r2SCAN ΔSCF on r2SCAN+rVV10 geometries predicts that an O atom (in CO; bonded to C) of reacted CO (inserted into a surface Si-Si bond) on clean Si(111) 2×2, adatom/rest-atom reconstructed (adsorbate coverage of 0.65 per nm²) (remark: the real surface's full reconstruction is left out; other products may be lower; less sure, as electrons probably drifted into a level that the hole pulls down) has a core-level O 1s binding energy (from the vacuum level of the adsorbate-free surface, calibrated to one measured line) of 535.87 eV.
LAK on r2SCAN geometries gives an H atom (neighbours Zn at 1.60 Å (which has 3 O), Zn at 1.71 Å (3 O); nearest O at 2.83 and 2.91 Å) at an O vacancy holding one H (charge +1; as H on metal; the missing O was bonded to 1 In and 2 Zn; nearest metals Zn at 1.8 Å, Zn at 1.9 Å, In at 2.4 Å, In at 3.4 Å and Zn at 3.5 Å) in amorphous In-Zn oxide (In:Zn = 1:1) (remark: such values missed their lab check, which had only other elements; a learned potential made the glass) a quadrupole coupling C_Q of ²H of 0.065 MHz and a field-gradient asymmetry η of 0.50.
r2SCAN+rVV10 predicts that the band of the Si-O stretch of OH bonded to Hf and Si (mixed with the motion of the slab's own bonds; one mode per cell) at the reacting site after the step B-O-H* + HfCl4 → B-O-HfCl3* + HCl (earlier: BCl3 binds at O-H and loses Cl as HCl, then H2O replaces the grafted group's Cl with OH, releasing HCl (twice)) on (101)-oriented alpha-cristobalite SiO₂ with 4.9 Q3 Si-OH surface sites per nm² (1.6 nm² surface cell) (remark: not checked against measurements; the product may have lower forms) has an infrared intensity (per cell, field normal to the surface) of 82 km/mol.
transition-state theory on r2SCAN+rVV10 predicts that the etch step (*N)2SiF2 + FNO(g) → (*N)SiF3 + *N(NO) (FNO breaking the Si-N back bond; once the site has reacted with 1 HF; the site also has a dative bond to *NH2) on β-Si₃N₄(0001) surface with 6.0 F atoms and 6.0 NH groups per nm² (cell area 1.50 nm²) (remark: this method missed its lab check on barriers; a lower path may exist) has a log10 of the rate of crossing the barrier in s⁻¹ (from the gas at 1 Torr, per free site, 25 °C) of -2.0, a log10 of the rate of crossing the barrier in s⁻¹ (from the gas at 1 Torr, per free site, 250 °C) of -0.9, a log10 of the rate of crossing the barrier in s⁻¹ (from the gas at 1 Torr, per free site, 600 °C) of -0.1, a log10 of the rate constant of crossing the barrier in s⁻¹ (from the adsorbed state, 25 °C) of 3.2, a log10 of the rate constant of crossing the barrier in s⁻¹ (from the adsorbed state, 250 °C) of 6.3 and a log10 of the rate constant of crossing the barrier in s⁻¹ (from the adsorbed state, 600 °C) of 8.0.
PBEsol ΔSCF on r2SCAN+rVV10 geometries predicts that a W atom (in F5W; bonded to 5 F, and to 2 O of the surface) of the adsorbed product of the step WF6 → WF5* + F* on clean (100) surface of MgO (adsorbate coverage of 0.71 per nm²) (remark: its lab check passed, but had no case like this; its calibration, in a metal, may not carry over; the product may have lower forms; less sure, as electrons probably drifted into a level that the hole pulls down; less sure for a transition metal in a compound) has a core-level W 4f7/2 binding energy (from the vacuum level of the adsorbate-free surface, calibrated to one measured line) of 40.46 eV.
rev-vdW-DF2 predicts that HCO adsorbed on the (111) face of iridium with an existing adlayer of 1.2 EtCp/nm² (supercell area of 1.61 nm²) (remark: this method missed its lab check on clean surfaces; the clean surface's cell may differ in width) has a change in adsorption energy from the clean surface (positive if weaker) of 0.05 eV.
DD-r2SCAN predicts that Ni at the Al position (NiAl) in rhombohedral LaAlO₃ (M_tot = 1 μ_B at q = 0, M_tot = 2 μ_B at q = -1) (remark: such values missed their lab check) has an emission width at 0 K (electron capture at charge 0) of 0.64 eV.
optB86b-vdW on r2SCAN geometries gives Li diffusion via vacancies in Ni₂Al₃ (space group P3̄m1) (Al-site species + V_Al pair, chemical-potential range cut off by elemental precipitation or spontaneous vacancies, stability against other compounds not imposed) (remark: the same calculation in r2SCAN missed its lab check; an upper bound; diffusion in real samples may be far faster) an activation energy of diffusion with equilibrium vacancies (Ni-rich) of 2.57 eV and an activation energy of diffusion with equilibrium vacancies (Al-rich) of 3.60 eV.